PBEsol on HSE06 geometries gives N incorporated on the O sublattice adjacent to Ta incorporated on the Hf sublattice (N_O–Ta_Hf) in polar orthorhombic hafnium(IV) oxide in #29 (charge +1, spin 1/2, on the O site with 3 Hf at a mean 2.10 Å, about C1 symmetry, nucleus: Ta with 1 N at 2.00 Å and 6 O at 2.02 to 2.15 Å, part of the defect, 2.0 Å from the atom with the most spin) (remark: the electron may be partly the host's own) a net spin on the atom (in its Voronoi cell) of -0.007 electrons.
DD-PBE0 on HSE06 geometries predicts that vanadium incorporated on the Si sublattice adjacent to the C self-interstitial in 4H-carborundum in #186 (4H polytype, charge +1, spin 1, on the quasi-cubic site of Si, about C3v symmetry, nucleus: Si with 4 C at 1.85 to 1.90 Å, 3.21 Å from the atom with the most spin, mean of 6 alike) (remark: the ground state is unsure) has a net spin on the atom (in its Voronoi cell) of 0.007 electrons.
HSE06 predicts that Al incorporated on the Hf sublattice adjacent to Ta incorporated on the Hf sublattice (Al_Hf–Ta_Hf) in ordered Hf₀.₅Zr₀.₅O₂ in #7 (polar orthorhombic phase, Hf and Zr in alternate (001) planes, charge -1, spin 1/2, about C1 symmetry, nucleus: Zr with 7 O at 2.08 to 2.29 Å, 3.39 Å from the atom with the most spin) has a net spin on the atom (in its Voronoi cell) of 0.010 electrons, a net s spin on the atom (in its PAW sphere) of 0.002 electrons and a net d spin on the atom (in its PAW sphere) of 0.008 electrons.
r²SCAN on HSE06 geometries predicts that substitutional Au adjacent to substitutional Ga (Au_Si–Ga_Si) in diamond cubic elemental silicon (charge +1, spin 1/2, about Cs symmetry, nucleus: Si with 4 Si at 2.35 to 2.36 Å, 3.75 Å from the atom with the most spin, mean of 2 alike) has a net spin on the atom (in its Voronoi cell) of 0.030 electrons.
DD-PBE0 on HSE06 geometries predicts that Mn incorporated on the Sn sublattice (Mn_Sn) in rutile tin(IV) oxide in #136 (charge +1, spin 2, about C2v symmetry, nucleus: Sn with 6 O at 2.06 to 2.09 Å, 3.16 Å from the atom with the most spin, mean of 2 alike) has a net spin on the atom (in its Voronoi cell) of 0.006 electrons.